Calculated properties

r2SCAN-D4//ωB97X-D3(BJ) run on dipolar dissociation (DD) channel e⁻ + InH₂Br → Br⁻ + [InH₂]⁺ + e⁻ (gas phase) (remark: not checked against measurements) finished: 0 K thermochemical limit for the reaction = 7.15 eV
CCSD(T)//ωB97X-D3(BJ) run on dissociative electron attachment to gas-phase SeO(OH) yielding O⁻ and Se(OH) (remark: not checked against measurements) finished: 0 K thermochemical limit for the reaction = 2.71 eV
B2GP-PLYP-D3(BJ)//ωB97X-D3(BJ) run on gas-phase dissociative ionization e⁻ + ZrCp2Me2 → ZrCpMe2 + Cp⁺ + 2 e⁻ (remark: not checked against measurements) finished: 0 K thermochemical limit for the reaction = 12.74 eV
CCSD(T)//ωB97X-D3(BJ) run on dissociative electron attachment to gas-phase RuCl₃(OH) yielding Cl⁻ and RuCl₂(OH) (remark: not checked against measurements; some of this molecule's thresholds have a large triples correction; a ground state's spin is unsure) finished: 0 K thermochemical limit for the reaction = -0.99 eV
ωB97M-V//ωB97X-D3(BJ) run on gas-phase dissociative ionization e⁻ + ZnMe2(SMe2) → ZnMe2 + Me2S⁺ + 2 e⁻ (remark: not checked against measurements) finished: 0 K thermochemical limit for the reaction = 8.78 eV
ωB97M-V//ωB97X-D3(BJ) run on gas-phase ion-pair formation e⁻ + IrCp(CO)(PMe3) → Ir(CO)(PMe3)⁺ + Cp⁻ + e⁻ (remark: not checked against measurements) finished: 0 K thermochemical limit for the reaction = 8.98 eV
r2SCAN-D4//ωB97X-D3(BJ) run on gas-phase reaction e + GeFBr₃ → GeBr₃ + F⁺ + 2e (remark: not checked against measurements) finished: 0 K thermochemical limit for the reaction = 22.37 eV
r2SCAN-D4//ωB97X-D3(BJ) run on gas-phase electron-impact dissociative ionization HfCl₂(NH₃) + e⁻ → NH₃⁺ + HfCl₂ + 2e⁻ (remark: not checked against measurements) finished: 0 K thermochemical limit for the reaction = 10.87 eV
PBE0-D3(BJ)//ωB97X-D3(BJ) run on the gas-phase dissociative electron attachment e⁻ + BCl(OH2) → BCl⁻ + H2O (remark: not checked against measurements) finished: 0 K thermochemical limit for the reaction = 0.02 eV
r2SCAN-D4//ωB97X-D3(BJ) run on S⁺ production in the gas phase through e⁻ + SO → S⁺ + O + 2e⁻ (remark: not checked against measurements) finished: 0 K thermochemical limit for the reaction = 16.02 eV
ωB97M-V//ωB97X-D3(BJ) run on gas-phase dissociative electron attachment e⁻ + tBuNH2 → CH3C(CH2)(CH3)NH2⁻ + H, parent molecule: tert-butylamine (remark: not checked against measurements) finished: 0 K thermochemical limit for the reaction = 4.04 eV
B2GP-PLYP-D3(BJ)//ωB97X-D3(BJ) run on gas-phase dissociative electron attachment e⁻ + C7F8 → C7F7 (SMILES F[C](F)c1c(F)c(F)c(F)c(F)c1F) + F⁻, parent molecule: octafluorotoluene (remark: not checked against measurements; spin-contaminated) finished: 0 K thermochemical limit for the reaction = 1.77 eV
B2GP-PLYP-D3(BJ)//ωB97X-D3(BJ) run on gas-phase dissociative electron attachment e⁻ + MoOCl(NEt2) → MoOCl + NEt2⁻ (remark: not checked against measurements; a ground state's spin is unsure) finished: 0 K thermochemical limit for the reaction = 2.86 eV
CCSD(T)//ωB97X-D3(BJ) run on gas-phase ion-pair formation e⁻ + BCl(OtBu) → BCl⁻ + OtBu⁺ (rearranged) + e⁻ (remark: not checked against measurements) finished: 0 K thermochemical limit for the reaction = 10.18 eV
PBE0-D3(BJ)//ωB97X-D3(BJ) run on formation of the Ga(NH₂)⁺/NH₂⁻ ion pair in electron collisions with free Ga(NH₂)₂ molecules (remark: not checked against measurements) finished: 0 K thermochemical limit for the reaction = 9.54 eV
ωB97M-V//ωB97X-D3(BJ) run on gas-phase dissociative electron attachment e⁻ + GeMeF → GeF + CH3⁻ (remark: not checked against measurements) finished: 0 K thermochemical limit for the reaction = 2.73 eV
PBE0-D3(BJ)//ωB97X-D3(BJ) run on the gas-phase dissociative ionization e⁻ + BFBr → BF⁺ + Br + 2 e⁻ (remark: not checked against measurements) finished: 0 K thermochemical limit for the reaction = 13.25 eV
PBE0-D3(BJ)//ωB97X-D3(BJ) run on gas-phase dissociative electron attachment e⁻ + Fe(CO)3(NCMe) → Fe(CO)3⁻ + MeCN, NCMe: acetonitrile (remark: not checked against measurements; a ground state's spin is unsure) finished: 0 K thermochemical limit for the reaction = -0.34 eV
B2GP-PLYP-D3(BJ)//ωB97X-D3(BJ) run on the gas-phase dissociative electron attachment e⁻ + Me2SO2 → CH3SO2 + CH3⁻, parent molecule: dimethyl sulfone (remark: not checked against measurements) finished: 0 K thermochemical limit for the reaction = 2.95 eV
CCSD(T)//ωB97X-D3(BJ) run on dissociative electron attachment to gas-phase MgBr(NH₂) yielding Br⁻ and Mg(NH₂) (remark: not checked against measurements) finished: 0 K thermochemical limit for the reaction = 0.97 eV
PBE0-D3(BJ)//ωB97X-D3(BJ) run on NH₂⁻ + Nb(NH₂)₄ fragmentation channel in DEA to gaseous Nb(NH₂)₅ (remark: not checked against measurements) finished: 0 K thermochemical limit for the reaction = 2.11 eV
PBE0-D3(BJ)//ωB97X-D3(BJ) run on the gas-phase dissociative ionization e⁻ + GeCl2(NMe2) → GeCl(NMe2) + Cl⁺ + 2 e⁻ (remark: not checked against measurements) finished: 0 K thermochemical limit for the reaction = 15.07 eV
ωB97M-V//ωB97X-D3(BJ) run on gas-phase ion-pair formation e⁻ + InMe(OMe)2 → In(OMe)2⁻ + CH3⁺ + e⁻ (remark: not checked against measurements) finished: 0 K thermochemical limit for the reaction = 9.81 eV
PBE0-D3(BJ)//ωB97X-D3(BJ) run on the gas-phase ion-pair formation e⁻ + SiH2(NsBu2) → SiH(NsBu2)⁺ + H⁻ + e⁻ (remark: not checked against measurements) finished: 0 K thermochemical limit for the reaction = 8.92 eV